Crystal & System & Functional & Remark & Thermochemical threshold energy at 0 K [eV] \\
\hline
gas-phase ion-pair formation e⁻ + GeH2(OMe)2 → GeH2(OMe)⁻ + OCH3⁺ (rearranged) + e⁻ & - & CCSD(T)//ωB97X-D3(BJ) & not checked against measurements & 9.32 \\
the gas-phase dissociative ionization e⁻ + Si(SiMe3)F2 → Si(SiMe3)F + F⁺ + 2 e⁻ & - & PBE0-D3(BJ)//ωB97X-D3(BJ) & not checked against measurements & 23.04 \\
gas-phase ion-pair formation e⁻ + SeMe(SiH3) → SeMe⁻ + SiH3⁺ + e⁻ & - & B2GP-PLYP-D3(BJ)//ωB97X-D3(BJ) & not checked against measurements & 9.46 \\
the gas-phase dissociative ionization e⁻ + SiH(NMe2)3 → SiH(NMe2)2⁺ + NMe2 + 2 e⁻ & - & ωB97M-V//ωB97X-D3(BJ) & not checked against measurements & 9.52 \\
gas-phase dissociative ionization e⁻ + WO2Me → WO2 + CH3⁺ + 2 e⁻ & - & B2GP-PLYP-D3(BJ)//ωB97X-D3(BJ) & not checked against measurements & 13.17 \\
H⁻ formation from gaseous AlH$_2$(NH$_2$) by electron-induced ion-pair dissociation, leaving AlH(NH$_2$)⁺ & - & PBE0-D3(BJ)//ωB97X-D3(BJ) & not checked against measurements & 9.81 \\
dissociative electron ionisation of isolated HOCH$_2$CH$_2$OH (products: CH$_2$CH$_2$OH, OH⁺, 2 e⁻) & parent molecule: ethylene glycol & r2SCAN-D4//ωB97X-D3(BJ) & - & 16.75 \\
gas-phase electron-impact dissociative ionization e + SbO(OH)$_2$ → SbO(OH)⁺ + OH + 2e & - & r2SCAN-D4//ωB97X-D3(BJ) & not checked against measurements & 11.59 \\
F⁻ formation from gaseous SnFI by electron-induced ion-pair dissociation, leaving SnI⁺ & - & CCSD(T)//ωB97X-D3(BJ) & not checked against measurements & 8.61 \\
H⁻ formation from gaseous SbH$_2$F by electron-induced ion-pair dissociation, leaving SbHF⁺ & - & r2SCAN-D4//ωB97X-D3(BJ) & not checked against measurements & 10.80 \\
gas-phase dissociative ionization e⁻ + InH(OEt) → In(OEt)⁺ + H + 2 e⁻ & - & r2SCAN-D4//ωB97X-D3(BJ) & not checked against measurements & 9.16 \\
electron-impact cracking of SiF$_3$O gas to SiF$_3$⁺ + O + 2e⁻ & - & ωB97M-V//ωB97X-D3(BJ) & not checked against measurements & 14.02 \\
gas-phase dissociative electron attachment e⁻ + ZnMe(OMe) → Zn(OMe)⁻ + CH3 & - & CCSD(T)//ωB97X-D3(BJ) & not checked against measurements & 1.61 \\
electron-impact cracking of MoCl$_4$I gas to MoCl$_3$I⁺ + Cl + 2e⁻ & - & B2GP-PLYP-D3(BJ)//ωB97X-D3(BJ) & not checked against measurements & 10.32 \\
electron-impact cracking of AlFI$_2$ gas to AlI$_2$⁺ + F + 2e⁻ & - & ωB97M-V//ωB97X-D3(BJ) & not checked against measurements & 13.61 \\
gas-phase dissociative electron attachment e⁻ + Rh(cod) → Rh⁻ + cod & cod: 1,5-cyclooctadiene & r2SCAN-D4//ωB97X-D3(BJ) & not checked against measurements; an atom's spin-orbit lowering may be too small & 2.14 \\
the gas-phase dissociative electron attachment e⁻ + TiCl3(OiPr) → TiCl2(OiPr) + Cl⁻ & - & B2GP-PLYP-D3(BJ)//ωB97X-D3(BJ) & not checked against measurements & 0.66 \\
dissociative electron attachment to gas-phase SnCl$_3$I yielding SnCl$_3$⁻ + I & - & B2GP-PLYP-D3(BJ)//ωB97X-D3(BJ) & not checked against measurements & -1.68 \\
ionizing collision of an electron with a free Si$_2$H$_5$Cl molecule producing Si$_2$H$_5$ + Cl⁺ + 2e & parent molecule: chlorodisilane & ωB97M-V//ωB97X-D3(BJ) & not checked against measurements & 17.56 \\
dissociative electron attachment to gas-phase COCl$_2$ yielding CCl$_2$⁻ + O & - & ωB97M-V//ωB97X-D3(BJ) & not checked against measurements & 5.65 \\
gas-phase dissociative ionization e⁻ + TiF4(OMe2) → TiF3(OMe2)⁺ + F + 2 e⁻ & - & r2SCAN-D4//ωB97X-D3(BJ) & not checked against measurements & 12.42 \\
gas-phase dissociative ionization e⁻ + GeH3Me → GeH2Me⁺ + H + 2 e⁻ & - & r2SCAN-D4//ωB97X-D3(BJ) & not checked against measurements & 10.92 \\
loss of F⁻ from GeFCl$_3$ on gas-phase electron attachment to leave neutral GeCl$_3$ & - & B2GP-PLYP-D3(BJ)//ωB97X-D3(BJ) & not checked against measurements & 1.73 \\
electron-impact cracking of GeH$_2$(CO) gas to GeH(CO)⁺ + H + 2e⁻ & - & B2GP-PLYP-D3(BJ)//ωB97X-D3(BJ) & not checked against measurements & 10.32 \\
gas-phase dissociative electron attachment e⁻ + MnCp(NH2) → MnCp + NH2⁻ & - & ωB97M-V//ωB97X-D3(BJ) & not checked against measurements & 2.72 \\
gas-phase dissociative electron attachment e⁻ + InMe(dmp) → InMe⁻ + dmp & dmp: 3-dimethylaminopropyl & B2GP-PLYP-D3(BJ)//ωB97X-D3(BJ) & not checked against measurements & 1.41 \\
the gas-phase ion-pair formation e⁻ + SeH(NCO) → Se(NCO)⁺ + H⁻ + e⁻ & - & r2SCAN-D4//ωB97X-D3(BJ) & not checked against measurements & 11.19 \\
the gas-phase dissociative electron attachment e⁻ + SiF2(OH)2 → SiF2(OH)⁻ + OH & - & ωB97M-V//ωB97X-D3(BJ) & not checked against measurements & 3.78 \\
gas-phase dissociative ionization e⁻ + Ge(OH)(OtBu) → Ge(OtBu)⁺ + OH + 2 e⁻ & - & ωB97M-V//ωB97X-D3(BJ) & not checked against measurements & 10.61 \\
F⁻ formation from gaseous RuF2(NH2) by electron-induced ion-pair dissociation, leaving RuF(NH2)⁺ & - & r2SCAN-D4//ωB97X-D3(BJ) & not checked against measurements; a ground state's spin is unsure & 9.30 \\
the gas-phase ion-pair formation e⁻ + SnH3(SH) → SnH3⁺ + SH⁻ + e⁻ & - & B2GP-PLYP-D3(BJ)//ωB97X-D3(BJ) & not checked against measurements & 8.47 \\
dissociative electron attachment to gas-phase BiF$_4$ yielding BiF$_3$⁻ + F & - & ωB97M-V//ωB97X-D3(BJ) & not checked against measurements & -0.61 \\